Computed values

OFR2 gives Ba₂Al₃GaO₈ (P3, trigonal) an E_f of -2.89 eV atom⁻¹.
MACE-MPA-0 (machine-learned potential) gives InNi₅ (P6̄2m, hexagonal) an E_f of 0.00 eV atom⁻¹.
MACE-MPA-0 (machine-learned potential) gives SrCu₂S₄ (I4₁/a, tetragonal) an E_f of -0.62 eV atom⁻¹.
r²SCAN+D3(BJ) gives HfNbS₄ (C2/m, monoclinic) an E_f of -1.52 eV atom⁻¹.
optB88-vdW predicts that Ni₂Cu₄Al₉ (P3̄m1, trigonal) (remark: doubtful: it includes the strain energy of another functional's geometry) has an E_f of -0.36 eV atom⁻¹.
HSE06 hybrid DFT predicts that BaVO₃ (P3̄m1, trigonal) (remark: doubtful: it includes the strain energy of another functional's geometry) has an E_f of -2.72 eV atom⁻¹.
optB88-vdW predicts that Li₃PS₄ (I4̄2m, tetragonal) (remark: doubtful: it includes the strain energy of another functional's geometry) has an E_f of -1.10 eV atom⁻¹.
In the lab, SnTe (Fm-3m) shows a formation enthalpy of -15.04 kcal/mol, or -0.3261 eV/atom. SCAN predicts that SnTe (P6₃/mmc, hexagonal) (remark: doubtful: it includes the strain energy of another functional's geometry) has an E_f of -0.14 eV atom⁻¹.